silver gallium iron telluride (Ag<sub>2</sub>GaFeTe<sub>4</sub>) in I-4 (lattice fixed to that of Ag<sub>2</sub>GaAlTe<sub>4</sub>) was studied in DFT (LDA), where its mean distance to the nearest neighbour equals 2.585 Å and its mean distance from the Fe site to its 4 nearest neighbours equals 2.512 Å.
ordered Sn<sub>0.5</sub>Ge<sub>0.5</sub>O<sub>2</sub> in Cmmm (under +1.5% shear between [100] and [001]) was studied in DFT-PBEsol, where its mean distance to the nearest neighbour equals 1.928 Å, its shortest distance from O to its first shell of neighbours equals 1.884 Å and its longest distance from O to its first shell of neighbours equals 2.079 Å.
In4As3P in P-43m (+2.4% biaxial strain in the (001) plane, other dimensions held) was studied in DFT-PBE, where its mean distance to the nearest neighbour equals 2.675 Å, its shortest distance from As to its first shell of neighbours equals 2.713 Å and its longest distance from As to its first shell of neighbours equals 2.715 Å.
aluminum phosphide (AlP) in F-43m (lattice fixed to that of AlAs) was studied in DFT (r2SCAN), where its mean distance to the nearest neighbour equals 2.458 Å and its mean distance from the P site to its 4 nearest neighbours equals 2.458 Å.
GeSiW in Cm (uniaxially strained by +2.4% along [100], zero transverse strain) was studied in DFT-PBEsol, where its mean distance to the nearest neighbour equals 2.636 Å, its shortest distance from Ge to its first shell of neighbours equals 2.644 Å and its longest distance from Ge to its first shell of neighbours equals 2.784 Å.
rutile-type Br<sub>2</sub>Ca (uniaxially strained by +2% along [110], zero transverse strain) was studied in DFT-PBEsol, where its mean distance to the nearest neighbour equals 2.879 Å, its shortest distance from Ca to its first shell of neighbours equals 2.867 Å and its longest distance from Ca to its first shell of neighbours equals 2.941 Å.
ZrCuPb intermetallic in P6<sub>3</sub>/mmc (lattice fixed to that of GdCuPb) was studied in DFT-PBE, where its mean distance to the nearest neighbour equals 2.881 Å and its mean distance from the Zr site to its 12 nearest neighbours equals 3.281 Å.
Within DFT-PBE, calcium tungsten nitride (Ca<sub>2</sub>WN<sub>2</sub>) in C2/m ((100)-plane biaxial strain: +3%, cell clamped out of plane) is found to have a mean distance to the nearest neighbour of 2.141 Å, a shortest distance from Ca to its first shell of neighbours of 2.413 Å and a longest distance from Ca to its first shell of neighbours of 2.736 Å.
Within DFT-PBEsol, Cl<sub>3</sub>I<sub>3</sub>Rb<sub>2</sub>Te in R3m (lattice fixed to that of Cs<sub>2</sub>TeCl<sub>3</sub>I<sub>3</sub>) is found to have a mean distance to the nearest neighbour of 2.924 Å and a mean distance from the Rb site to its 12 nearest neighbours of 3.963 Å.
CsPbSnI5 in Fmmm (+1% uniaxial strain along [010], other dimensions held) was studied in DFT-PBE, where its mean distance to the nearest neighbour equals 3.220 Å, its shortest distance from Cs to its first shell of neighbours equals 4.049 Å and its longest distance from Cs to its first shell of neighbours equals 4.253 Å.
Within DFT-PBE, Ba2TiRuO6 in Fm-3m (+4.5% shear strain between [110] and [001]) is found to have a mean distance to the nearest neighbour of 2.163 Å, a shortest distance from Ba to its first shell of neighbours of 2.799 Å and a longest distance from Ba to its first shell of neighbours of 2.891 Å.
A 2D sheet of molybdenum telluride (MoTe<sub>2</sub>) was studied in DFT-PBEsol, where its mean distance to the nearest neighbour equals 2.713 Å, its height between the outermost atoms equals 3.617 Å, its lattice constant a equals 3.502 Å and its mean distance from the Te site to its 3 nearest neighbours equals 2.713 Å.
Within DFT-PBEsol, Ti2SiSn in Pmmm (on the lattice of Ti2SiGe) is found to have a mean distance to the nearest neighbour of 2.615 Å and a mean distance from the Sn site to its 12 nearest neighbours of 2.774 Å.
barium titanium tin oxide (BaTi<sub>2</sub>SnO<sub>6</sub>) in P4/mmm (lattice fixed to that of PbTi<sub>2</sub>SnO<sub>6</sub>) was studied in DFT-PBEsol, where its mean distance to the nearest neighbour equals 2.108 Å and its mean distance from the Ba site to its 12 nearest neighbours equals 2.783 Å.
Within DFT-PBE, antifluorite Li<sub>2</sub>Te in Fm-3m (uniaxially strained by +2.25% along [001], zero transverse strain) is found to have a mean distance to the nearest neighbour of 2.842 Å, a shortest distance from Li to its first shell of neighbours of 2.842 Å and a longest distance from Li to its first shell of neighbours of 2.842 Å.
Within DFT (LDA), SrNbO2Se in P4/mmm (on the lattice of SrNbO2S) is found to have a mean distance to the nearest neighbour of 2.256 Å and a mean distance from the Se site to its 2 nearest neighbours of 2.430 Å.
Within PBE+D3(BJ), orthorhombic ReMo3S8 in Imm2 (-1.5% biaxial strain in the (010) plane, other dimensions held) is found to have a mean distance to the nearest neighbour of 2.386 Å, a shortest distance from Re to its first shell of neighbours of 2.371 Å and a longest distance from Re to its first shell of neighbours of 2.398 Å.
Within DFT-PBE, mercury manganese nitride (Hg<sub>2</sub>Mn<sub>2</sub>N) in Cmmm (lattice fixed to that of Mg<sub>2</sub>Mn<sub>2</sub>N) is found to have a mean distance to the nearest neighbour of 2.196 Å and a mean distance from the Hg site to its 2 nearest neighbours of 2.177 Å.
Within DFT (r2SCAN), Cd4S3Se in C2/m (-1.5% biaxial strain in the (001) plane, other dimensions held) is found to have a mean distance to the nearest neighbour of 2.699 Å, a shortest distance from Se to its first shell of neighbours of 2.777 Å and a longest distance from Se to its first shell of neighbours of 2.793 Å.
CoCrFeO<sub>6</sub>Sc in R3 (under +2.25% shear between [1-100] and [0001]) was studied in DFT-PBEsol, where its mean distance to the nearest neighbour equals 1.936 Å, its shortest distance from Fe to its first shell of neighbours equals 1.954 Å and its longest distance from Fe to its first shell of neighbours equals 2.134 Å.
Within DFT-PBE, cuprostibite (Cu<sub>2</sub>Sb) ((001)-plane biaxial strain: +1.5%, cell clamped out of plane) is found to have a mean distance to the nearest neighbour of 2.635 Å, a shortest distance from Sb to its first shell of neighbours of 2.694 Å and a longest distance from Sb to its first shell of neighbours of 2.903 Å.
A 2D sheet of molybdenum titanium selenide (MoTiSe<sub>4</sub>) (lattice fixed to that of HfTiSe<sub>4</sub>) was studied in DFT-PBEsol, where its mean distance to the nearest neighbour equals 2.573 Å, its height between the outermost atoms equals 3.066 Å and its mean distance from the Mo site to its 6 nearest neighbours equals 2.578 Å.
Fe3Co8Pd in P2/m (+2% biaxial strain in the (010) plane, other dimensions held) was studied in DFT-PBEsol, where its mean distance to the nearest neighbour equals 2.481 Å, its shortest distance from Pd to its first shell of neighbours equals 2.551 Å and its longest distance from Pd to its first shell of neighbours equals 2.604 Å.
Within DFT-PBEsol, C<sub>3</sub>GeSi<sub>3</sub>Sn in P3m1 ((10-10)-plane biaxial strain: +1.5%, cell clamped out of plane) is found to have a mean distance to the nearest neighbour of 2.004 Å, a shortest distance from Ge to its first shell of neighbours of 2.302 Å and a longest distance from Ge to its first shell of neighbours of 2.425 Å.
Within DFT (r2SCAN), HNa<sub>2</sub>O<sub>4</sub>P in P2<sub>1</sub> (uniaxially strained by +1% along [010], zero transverse strain) is found to have a mean distance to the nearest neighbour of 1.592 Å, a shortest distance from Na to its first shell of neighbours of 2.279 Å and a longest distance from Na to its first shell of neighbours of 2.780 Å.
CdSnO2 in P21/m (on the lattice of PbSnO2) was studied in rev-vdW-DF2, where its mean distance to the nearest neighbour equals 2.167 Å and its mean distance from the Cd site to its 4 nearest neighbours equals 2.241 Å.
Within DFT-PBE, strontium titanium niobium oxide (Sr<sub>2</sub>TiNbO<sub>6</sub>) in P4/mmm ((001)-plane biaxial strain: -3%, cell clamped out of plane) is found to have a mean distance to the nearest neighbour of 2.105 Å, a shortest distance from Sr to its first shell of neighbours of 2.704 Å and a longest distance from Sr to its first shell of neighbours of 2.878 Å.
Within DFT-PBEsol, O<sub>2</sub>V(B) (under +1.8% shear between [010] and [001]) is found to have a mean distance to the nearest neighbour of 1.803 Å, a shortest distance from O to its first shell of neighbours of 1.699 Å and a longest distance from O to its first shell of neighbours of 2.237 Å.
Within DFT-PBE, a two-dimensional structure of SnHfTe4 is found to have a mean distance to the nearest neighbour of 2.908 Å, a height between the outermost atoms of 3.550 Å, a lattice constant a of 3.979 Å, a lattice constant b of 7.244 Å and a mean distance from the Te site to its 3 nearest neighbours of 2.948 Å.
Within DFT-PBEsol, gallium yttrium nitride (Ga<sub>3</sub>YN<sub>4</sub>) in P-43m (lattice fixed to that of Ga<sub>3</sub>InN<sub>4</sub>) is found to have a mean distance to the nearest neighbour of 1.979 Å and a mean distance from the Y site to its 4 nearest neighbours of 2.154 Å.
rubidium manganese telluride (Rb<sub>2</sub>MnTe<sub>2</sub>) in Ibam (under +1.5% shear between [001] and [100]) was studied in DFT-PBEsol, where its mean distance to the nearest neighbour equals 3.087 Å, its shortest distance from Mn to its first shell of neighbours equals 2.716 Å and its longest distance from Mn to its first shell of neighbours equals 2.722 Å.
Within DFT-PBEsol, ordered MgSe<sub>0.25</sub>Te<sub>0.75</sub> in P-6m2 (lattice fixed to that of Mn<sub>4</sub>SeTe<sub>3</sub>) is found to have a mean distance to the nearest neighbour of 2.710 Å and a mean distance from the Mg site to its 8 nearest neighbours of 2.749 Å.